orthorhombic KAlSiTe4 (I222, no. 23) by r2SCAN meta-GGA -> r2SCAN high-frequency relative permittivity 5.81
tetragonal CsBrF (I4/mmm, no. 139) by HSE06 hybrid DFT -> computed direct gap Eg^dir 3.81 eV
orthorhombic CaZrO3 (Pnma, no. 62) by DFT (PBEsol) -> electronic dielectric constant 4.68, lowest optical phonon frequency at Γ 86 cm^-1, highest Γ-point phonon frequency including LO–TO splitting 760 cm^-1, average frequency of the IR-active modes 129 cm^-1
tetragonal YZr2N3 (I4/mmm, no. 139) by phonons alone in PBEsol, at 300 K -> electron MFP at room temperature 6.4 nm
rhombohedral LiGeCl3 (R-3, no. 148), gap: HSE06, wavelength: 589, thickness: 500 by r²SCAN with independent particles and HSE06's gap, where absorption reaches 1 per μm (remark: by direct transitions alone, 0.31 eV above the indirect gap) -> photon energy at which the absorption coefficient reaches 1 μm⁻¹ 4.98 eV
KAlS2 (I4/mcm) by r2SCAN meta-GGA -> ΔEf -1.5 eV per atom
rhombohedral Na2CN (R3m, no. 160) by r²SCAN+rVV10 -> spectral width of the transparent region above the lowest plasmon frequency 5.77 eV, width of the photon-energy range with indefinite permittivity 0.54 eV, chroma C* 20, CIE L* 68, a* value -3, b* 19
orthorhombic BeGeN2 (Pmc21, no. 26) by a calculation of effective masses (r²SCAN on HSE06's structure, without spin-orbit coupling) -> minimum eigenvalue of the hole effective-mass tensor 0.53 m₀, maximum eigenvalue of the hole effective-mass tensor 1.97 m₀, energy separation between the highest and second-highest valence bands at the VBM k-point 0.12 eV, minimum energy separation to the next conduction band for states near the CBM 1.22 eV, minimum VB1–VB2 splitting over states near the VBM 0.05 eV
rhombohedral ordered Mg0.5Hg0.5O (R-3m, no. 166), temperature: 300, bands: hse06, carriers: holes, doping: 19 by derived from HSE06 and from r²SCAN's bands fitted to HSE06's (with spin-orbit coupling) -> computed band gap including spin-orbit coupling 3.17 eV
orthorhombic Sc2(CO3)F4 (Amm2, no. 38) by HSE06 hybrid DFT -> net magnetization 0.0 μB/atom
trigonal NaBaLaCl6 (P3, no. 143) by HSE06 hybrid DFT -> computed direct gap Eg^dir 6.11 eV
orthorhombic BaSrCdSb2 (Cmc21, no. 36) by r2SCAN meta-GGA -> electronic dielectric constant 10.18
K2RhCl5·H2O (Pnma) by r²SCAN+rVV10 -> net magnetization 0.0 μB/atom
rhombohedral AgSbF6 (R-3, no. 148) by r2SCAN meta-GGA -> net magnetization 0.0 μB/atom
hexagonal Ca2Mg3Hg3Sb (P63/mcm, no. 193) by r2SCAN meta-GGA -> ΔEf -0.3 eV per atom
Bi2Ga4O9 (Pbam) by r²SCAN, averaged at 300 K -> average effective mass of holes 4.38 m₀
α-As2Se3 by r2SCAN meta-GGA -> electronic dielectric constant 9.06 [lab value: As2Se3 (phase not stated): electronic permittivity = 8.8 (along c, 300 K)]
rhombohedral La2CCl (R-3m, no. 166) by DFT (PBEsol) -> clean-limit coherence length 2034 nm, electron–phonon coupling constant times mean square phonon energy 233 meV², London penetration depth λL in the clean limit 64 nm, logarithmically averaged phonon energy ħω_log 17.6 meV
Na4Be3P3Br (P-6m2) by r²SCAN+rVV10 -> density 2.10 g/cm3, atomisation energy per atom 3.05 eV per atom
Ra2Nb2O7 (Cmc21) by r²SCAN, at 0 K, by one route -> spontaneous polarization Ps 42.5 μC cm⁻²
hexagonal AcPO4 (P6222, no. 180) by r2SCAN meta-GGA -> net magnetization 0.0 μB/atom
tetragonal Pd2Cd2In (P4/mbm, no. 127) by PBEsol, quasi-harmonic to first order -> orientationally averaged linear TEC α at room temperature (GGA-PBEsol) 12.3 ppm/°C, mean linear CTE (300–1000 K, PBEsol) 12.6 ppm/°C, average Grüneisen parameter at room temperature (PBEsol) 1.76
Cs2HfF6 (P-3m1) by r²SCAN+rVV10 -> density 5.48 g/cm3, energy above the convex hull of competing phases -40 meV/atom, atomisation energy per atom 5.27 eV per atom
orthorhombic Sr2O(CO3) (Amm2, no. 38) by HSE06 hybrid DFT -> computed direct gap Eg^dir 3.81 eV